Simulation summary

With a mean-field microkinetic model on r2SCAN+rVV10//rev-vdW-DF2 (worse than guessing on published processes), we obtain for thermal (plasma-free) ALD of Ir on Ir(111), Ir(acac)(CO)₂ + Si₂H₆ chemistry (doses: 10 Pa for 2 s then 100 Pa for 10 s, with 5 s purges, acac: acetylacetonate) (remark: this model missed its lab check; the model has no sink for the precursor's carbon, so any that stays limits growth; no growth of Ir, with solid Ir3Si4 favoured; that may be false, as this functional puts deposition too far uphill) a net Ir growth per cycle (100 °C) of 0.00 atoms/nm². With a mean-field microkinetic model on rev-vdW-DF2 (worse than guessing on published processes), we obtain for thermal ALD of IrSi on Si-terminated IrSi(011) (b < a < c setting) using Ir(CH₂CHCH₂)(CO)₃ followed by Si₃H₈ (doses: 10 Pa for 2 s then 100 Pa for 10 s, with 5 s purges) (remark: this model missed its lab check; growth from the precursor alone may be false; the model has no sink for the precursor's carbon, so any that stays limits growth; no growth of IrSi, with solid SiC favoured; that may be false, as this functional puts deposition too far uphill; not yet steady) a net Ir growth per cycle (200 °C) of 0.097 atoms/nm² and a net Si growth per cycle (200 °C) of 0.16 atoms/nm².